We ran r2SCAN meta-GGA on a (10-10)-oriented surface of La3IrNi2Sn3 in P-62m, #189 (19.2 Å thick film) and found that its γ_surf is 1.12 J/m^2.

When a (110)-oriented surface of Sr2PdCuAs4 in Amm2, #38 (7.9 Å thick film) is calculated with DFT (PBEsol), the γ_surf is 0.81 J/m^2.

We ran r2SCAN meta-GGA on a (100)-oriented surface of FePtNi2 in I4/mmm, #139 (5.5 Å thick film) (remark: doubtful: it includes the strain energy of another functional's geometry) and found that its γ_surf is 2.37 J/m^2.

We ran DFT-LDA on the (100) surface of In2AsSb in C2/m (13.5 Å film) (remark: doubtful: it includes the strain energy of another functional's geometry) and found that its γ_surf is 0.73 J/m^2.

We ran DFT-LDA on a (110)-oriented surface of Fe4Pt3Ni in P4/mmm, #123 (9.4 Å thick film) (remark: doubtful: it includes the strain energy of another functional's geometry) and found that its γ_surf is 2.94 J/m^2.

When a (010)-oriented surface of La2PtCuGe4 in Amm2, #38 (10.9 Å thick film) is calculated with r2SCAN+SOC (remark: doubtful: it includes the strain energy of another functional's geometry), the γ_surf is 1.17 J/m^2.

When a (110)-oriented surface of RuPt2Ni2Al5 in P4mm, #99 (4.2 Å thick film) is calculated with r2SCAN+rVV10, the γ_surf is 1.93 J/m^2.

When the (110) surface of Pd5CuIn4 in P4/mmm (6.8 Å film) is calculated with DFT (PBEsol), the γ_surf is 1.03 J/m^2.

When a (11-20)-oriented surface of V4InC2As in P-6m2, #187 (7.6 Å thick film) is calculated with rev-vdW-DF2 (remark: doubtful: it includes the strain energy of another functional's geometry), the γ_surf is 2.51 J/m^2.

We ran PET-OMat-S (machine-learned potential) on a (10-11)-oriented surface of Mn3Ge in P63/mmc, #194 (6.0 Å thick film) and found that its γ_surf is 1.91 J/m^2.

When a (110)-oriented surface of TiAgAl2 in P4mm, #99 (4.2 Å thick film) is calculated with PET-OMat-S (machine-learned potential), the γ_surf is 1.14 J/m^2.

We ran HSE06 hybrid DFT on a (110)-oriented surface of Zr2Pt2AlBi in I-42d, #122 (4.5 Å thick film) (remark: doubtful: it includes the strain energy of another functional's geometry) and found that its γ_surf is 1.66 J/m^2.

When a (110)-oriented surface of W5Mo in C2/m, #12 (12.0 Å thick film) is calculated with EAM (force field), the γ_surf is 2.98 J/m^2.

We ran MACE-MPA-0 (machine-learned potential) on a (110)-oriented surface of TaPd in P4/nmm, #129 (11.6 Å thick film) and found that its γ_surf is 1.94 J/m^2.

When a (010)-oriented surface of Au2Ag3 in Immm, #71 (4.1 Å thick film) is calculated with DFT (PBEsol), the γ_surf is 1.18 J/m^2.

When a (11-20)-oriented surface of ordered Cd0.25Hg0.75Se0.5Te0.5 in R3m, #160 (4.5 Å thick film) is calculated with DFT-LDA (remark: doubtful: it includes the strain energy of another functional's geometry), the γ_surf is 0.24 J/m^2.

When the (010) surface of Sc6Zn5Sn in Cmmm (21.3 Å film) is calculated with DFT-LDA (remark: doubtful: it includes the strain energy of another functional's geometry), the γ_surf is 1.60 J/m^2.

We ran DFT (PBEsol) on a (11-20)-oriented surface of YGaSe2 in R-3m, #166 (10.1 Å thick film) and found that its γ_surf is 0.74 J/m^2.

We ran r2SCAN meta-GGA on a (010)-oriented surface of BaCuBiSe3 in P21/m, #11 (10.4 Å thick film) and found that its γ_surf is 0.52 J/m^2.

We ran SG4 on the (100) surface of α-V2O5 in Pmmn (7.1 Å film) (remark: doubtful: it includes the strain energy of another functional's geometry) and found that its γ_surf is 0.41 J/m^2.

We ran r2SCAN meta-GGA on a (010)-oriented surface of Sc2IrCoGa4 in Amm2, #38 (6.1 Å thick film) and found that its γ_surf is 1.72 J/m^2.

We ran PBEsol+SOC on the (100) surface of Fe7Co in I4/mmm (4.0 Å film) (remark: doubtful: it includes the strain energy of another functional's geometry) and found that its γ_surf is 2.71 J/m^2.

When a (100)-oriented surface of Cu2In2Sb in C2/m, #12 (8.6 Å thick film) is calculated with HSE06 hybrid DFT (remark: doubtful: it includes the strain energy of another functional's geometry), the γ_surf is 0.48 J/m^2.

When a (100)-oriented surface of YPtAu2 in I4/mmm, #139 (8.1 Å thick film) is calculated with SevenNet-0 (machine-learned potential), the γ_surf is 1.00 J/m^2.

We ran r2SCAN meta-GGA on the (110) surface of Cs5H4Br in C2/m (13.0 Å film) and found that its γ_surf is 0.22 J/m^2.

When a (100)-oriented surface of Au2Zn3 in Fdd2, #43 (9.2 Å thick film) is calculated with r2SCAN meta-GGA, the γ_surf is 0.77 J/m^2.

We ran SCAN+rVV10 on a (010)-oriented surface of TiTaAl4 in Cmcm, #63 (12.2 Å thick film) (remark: doubtful: it includes the strain energy of another functional's geometry) and found that its γ_surf is 2.06 J/m^2.

We ran PET-OMAD-S (machine-learned potential) on a (010)-oriented surface of Ta5W in Cmmm, #65 (13.9 Å thick film) and found that its γ_surf is 2.54 J/m^2.

When a (100)-oriented surface of Y4N3 in I4/mmm, #139 (12.2 Å thick film) is calculated with HSE06 hybrid DFT (remark: doubtful: it includes the strain energy of another functional's geometry), the γ_surf is 0.99 J/m^2.

When a (0001)-oriented surface of Nb3N2 in R-3c, #167 (10.3 Å thick film) is calculated with mBEEF (remark: doubtful: it includes the strain energy of another functional's geometry), the γ_surf is 2.34 J/m^2.

When the (010) surface of Mn3ReO6 in P21/c (5.2 Å film) is calculated with r2SCAN meta-GGA (remark: not the ground state), the γ_surf is 0.76 J/m^2.

We ran DFT (PBEsol) on a (100)-oriented surface of ordered Hf0.5Ti0.5B2 in I-4m2, #119 (4.8 Å thick film) and found that its γ_surf is 4.05 J/m^2.